Simulation summary

We ran r2SCAN+rVV10 on an N atom (in C11H24HfN3; bonded to H, 2 C and Hf; donating an H bond to O) of reacted HfCp(NMe2)3 (turned into C11H24HfN3 (with H from the slab, on O)) on Ge(100)-(2×1) with every dimer capped by one OH and one H, the OH groups aligned on one side of the row (adsorbed at a surface density of 0.78 × 10¹⁴ per cm²) (remark: other products may be lower) and found that its d_N-H is 1.02 angstrom, its d_N-C is 1.47 angstrom, its d_N-Hf is 2.55 angstrom, its H-bond distance between its own H and the accepting O atom is 2.17 angstrom and its height relative to the topmost heavy atom of the surface before adsorption is 2.1 angstrom. When an N atom (bonded to H and 2 C; donating an H bond to O) of intact adsorbed pyrrole on bare anatase TiO2(101) (coverage 0.86 per nm²) is calculated with r2SCAN+rVV10, the d_N-H is 1.01 angstrom, the N-C bond length (min) is 1.36 angstrom, the d$_{max}$(N–C) is 1.37 angstrom, the H-bond distance between its own H and the accepting O atom is 2.11 angstrom and the height relative to the topmost heavy atom of the surface before adsorption is 2.1 angstrom. We ran r2SCAN+rVV10 on a surface N atom (bonded to 2 H and 2 Si; donating 2 H bonds to O; 1.3 Å below the adsorbate-free surface's top heavy atom) beside intact adsorbed Si2Cl6 on β-Si3N4(0001) with 6.0 OH and 6.0 NH per nm² (coverage 0.67 per nm²) (remark: the surface is metastable, as it has a lower form; partly dissociated, with a bond stretched by over 18%; a bond of the surface opens) and found that its d_N-H is 1.03 angstrom, its d_N-Si is 1.85 angstrom and its H···O length of the shortest donated hydrogen bond is 1.93 angstrom.